Simulation summary

With r2SCAN+rVV10, we obtain for amorphous SiO$_{2}$ bearing 4.1 OH per nm², with adsorbed BCl$_{3}$ (non-dissociative adsorption, θ = 0.69 nm⁻²) (remark: this method missed its lab check; one small patch, and a learned potential made the glass; the surface is metastable, as it has a lower form) an adsorption energy (negative if bound) of -0.84 eV.